{"compound": "OH-terminated α-cristobalite SiO2(101) bearing 4.9 single Si–OH groups per square nanometer", "system": "C atom (in C7H15N2, which has no bond to the surface; bonded to 3 H and C; one of 2 alike) of reacted N,N'-dimethyl-2,4-pentanediimine (enamine) (turned into C7H15N2 (with H from the slab, with no bond to the surface)), coverage 0.61 × 10¹⁴ cm⁻²", "method": "PBEsol ΔSCF on r²SCAN+rVV10 geometries", "remark": "not checked against measurements; other products may be lower", "core-level C 1s binding-energy shift (relative to C bonded to 3 H and C in gaseous Hnacnac, a mean over 2 such atoms) [eV]": 0.62}